Within r2SCAN meta-GGA, Nb2Ni3Be12Ga2 (R-3m) is found to have a magnetic moment of 0.0 μB/atom.
Within DFT (PBE), YCo2 (Cmcm) is found to have a magnetic moment of 0.7 μB/atom. As measured, YCo2 (amorphous) has a saturation moment per atom of 1.07 μB (per Co atom, extrapolated to 0 K).